Computed values

Formula, Space group, System, Functional, Remark, Result
monoclinic ferrous pyrophosphate (Fe2P2O7), C2/m, "(010) surface, 8.0 Å film", DFT (PBEsol), -, largest on-site spin moment 3.395 μB
orthorhombic As6Ba3Ir3NiRu2, F222, -, DFT (r2SCAN), -, average distance from Ni to its 4 nearest neighbors 2.413 Å
RhCo, P4/mmm, "(101) surface, 10.5 Å film", PBEsol+SOC, -, magnetic moment per atom 1.29 μB per atom
AlB2PAs2, Imm2, "(100) surface, 3.5 Å film", HSE12s, -, calculated energy band gap 2.22 eV
monoclinic CdKLiO2, C2/m, -, SevenNet-l3i5 (machine-learned potential), -, "modulus of rigidity (Hill average) 19.10 GPa; aggregate Young's modulus Y (VRH) 50.53 GPa; largest normal-mode wavenumber at the simulation cell's Brillouin-zone center 487.5 cm^-1; polycrystalline Poisson's ratio ν (Hill average) 0.323; longitudinal wave velocity of the polycrystalline aggregate 4.318 km s⁻¹; speed of sound (shear waves, polycrystal) 2.207 km s⁻¹"
tetragonal LiPSr, P4/nmm, "V_Sr×, 24-atom cell", MS-PBEl, "doubtful: the moment doesn't fit the electron count, so bands are partly filled on this k-mesh", total spin moment m_s of the cell 0.887 μB; largest on-site spin moment 0.150 μB
tetragonal Br4I2K2Te, I4/m, "V_K×, 36-atom cell", DFT (r2SCAN), -, average outward displacement of the defect's nearest neighbors 0.063 Å; largest host-atom relaxation distance 0.102 Å
tetragonal Ag6InSb, P4/mmm, "In_i×, 32-atom cell", rMS-RPBEl, -, mean density of states in a window of roughly ±0.4 eV centred on E_F 0.276 states/eV per atom
tetragonal NbRu6Ta, I4/mmm, "V_Ta×, 32-atom cell, from the pure elements", hybrid DFT (HSE06), doubtful: it includes the strain energy of another functional's geometry, E_f 5.27 eV
monoclinic GaInS2Se (010), Cm, 5.7 Å film, TM, -, valence band maximum below the vacuum level 5.99 eV
RaAlO6I, P312, "neutral I interstitial, 27-atom cell, from the pure elements", DFT (r2SCAN), doubtful: the cell's symmetry or starting geometry may have kept it from a lower structure, E_f 3.96 eV
orthorhombic AgO2Rb (100), Cmcm, 11.6 Å film, r²SCAN+rVV10, -, EA 3.25 eV